formula & symmetry & system & functional & remark & result \\
\hline
Pbam Bi2Al4O9(001) on Fd-3m C(100) & - & - & r2SCAN+rVV10 with HSE06 band edges & - & valence band step from C to Bi$_2$Al$_4$O$_9$ -0.473 eV; conduction band step from C to Bi$_2$Al$_4$O$_9$ -1.92 eV \\
Ta$_2$V$_4$O$_9$ & P-3c1, No. 165 & - & r²SCAN & - & shear modulus of elasticity 68 GPa; modulus of elasticity 182 GPa \\
gold (100) [Fm-3m]/lead bromide (100) [Pnma] Schottky contact, coincidence cell 3 & - & - & r2SCAN+rVV10 with HSE06 band edges & this method failed a lab check: a barrier's change between two metals on one substrate & electron barrier height 0.742 eV; hole barrier height 2.77 eV \\
copper (111) [Fm-3m] grown on tantalum borate (110) [I4$_1$/amd] & - & - & r2SCAN+rVV10 & this method failed a lab check: work of separation & work of separation (WoS) 1.01 J m-2 \\
1L hafnium diselenide contacted by niobium disulfide & - & - & r2SCAN+rVV10 with HSE06 band edges & this method failed a lab check: a barrier's change between two contacts, against spectra & electron barrier height 1.16 eV; hole barrier height -0.0214 eV \\
platinum/Cd$_2$SeTe (001) interface & - & - & r²SCAN & - & interface energy per unit area 0.449 J m-2 \\
platinum diselenide (0001) [P-3m1]/magnesium chloride (0001) [P-3m1] Schottky contact & - & - & r2SCAN+rVV10 with HSE06 band edges & this method failed a lab check: a barrier's change between two metals on one substrate & electron barrier height 2.93 eV; hole barrier height 4.07 eV \\
α-NaFeO2-type SrHfN$_2$ & - & - & r²SCAN & the crystal is unstable & −ΔE for reaction with Mg(s) 0.35 eV per Mg atom \\
W(110) on In2O3(0001) (corundum structure) & - & - & r2SCAN+rVV10 with HSE06 band edges & - & electron barrier height -1.15 eV \\
strontium fluoride (110) [Fm-3m]/RbYS$_2$ (10-14) [R-3m] interface, coincidence cell 2 & - & - & r2SCAN+rVV10 with HSE06 band edges & - & valence band step from RbYS$_2$ to SrF$_2$ -4.71 eV; conduction band step from RbYS$_2$ to SrF$_2$ 1.14 eV \\
CaPtO$_3$ (011) [Cmcm] grown on copper aluminum ditelluride (001) [I-42d] & - & - & r2SCAN+rVV10 & - & work of separation (WoS) 1.98 J m-2; smallest cross-interface atomic separation 1.78 Å; dipole-induced potential shift at the interface 0.974 eV \\
diyttrium carbide (0001) [R-3m] grown on yttrium phosphide (100) [Fm-3m] & - & - & r2SCAN+rVV10 & - & work of separation (WoS) 1.71 J m-2; smallest cross-interface atomic separation 2.86 Å; CPD 0.0915 eV \\
Ta$_5$(NH$_2$)N$_8$ & C2/m, No. 12 & (0 0 1) face & r²SCAN & - & ionization potential (IP) 5.07 eV \\
monolayer gallium(II) sulfide stacked on monolayer tin diselenide & - & - & r2SCAN+rVV10 & - & E$_b$ 12.5 meV/Å^2; d$_{interlayer}$ 3.51 Å; interface dipole (ID) -0.0368 eV \\
Pnnm RuAs2(010) on R-3 La4Ti3O12(01-12) & - & - & r2SCAN+rVV10 & - & work of separation (WoS) 0.818 J m-2; smallest cross-interface atomic separation 1.79 Å; dipole-induced potential shift at the interface 2.54 eV \\
Ir3Be on amorphous HfSiO4 & - & - & r²SCAN & a learned potential made the glass & separated-electrode WF 4.55 eV; unrelaxed W$_{sep}$ 1.80 J m-2 \\
Ni(001) on Y2Si2O7(110) (thortveitite structure) & - & - & r2SCAN+rVV10 with HSE06 band edges & - & electron barrier height 2.57 eV \\
Ti$_3$AlN (100) [Pm-3m]/barium titanate (100) [P4mm] Schottky contact & - & - & r2SCAN+rVV10 with HSE06 band edges & this method failed a lab check: a barrier's change between two metals on one substrate & electron barrier height 0.357 eV; hole barrier height 2.93 eV \\
molybdenum (110)/thortveitite-structured yttrium disilicate (110) stack & - & - & r2SCAN+rVV10 & this method failed a lab check: a work of adhesion's change between two substrates & interfacial cleavage energy 1.24 J m-2; adhesion work (no more than twice the surface energy of the metal) 1.24 J m-2; θ$_c$ 129 degrees \\
P63/mmc MoSe2(0001) on R-3m Ca2AsI(0001) & - & - & r2SCAN+rVV10 & - & work of separation (WoS) 0.158 J m-2; smallest cross-interface atomic separation 3.79 Å; dipole-induced potential shift at the interface 0.153 eV \\
titanium nitride (001)/zircon-structured hafnium silicate (100) stack & - & - & r2SCAN+rVV10 with HSE06 band edges & - & electron barrier height 1.69 eV \\
iron (100) [Im-3m] grown on boron subphosphide (10-11) [R-3m] & - & - & r2SCAN+rVV10 & - & smallest cross-interface atomic separation 2.10 Å; dipole-induced potential shift at the interface -1.10 eV \\
gold (100) [Fm-3m]/NaRhO$_2$ (10-14) [R-3m] Schottky contact & - & - & r2SCAN+rVV10 with HSE06 band edges & this method failed a lab check: a barrier's change between two metals on one substrate & electron barrier height 2.03 eV; hole barrier height 1.22 eV \\
sodium chloride (100) [Fm-3m]/InGaP$_2$ (001) [P-4m2] [zincblende (100)] interface & - & - & r2SCAN+rVV10 with HSE06 band edges & - & valence band step from InGaP$_2$ to NaCl -3.85 eV; conduction band step from InGaP$_2$ to NaCl 1.05 eV \\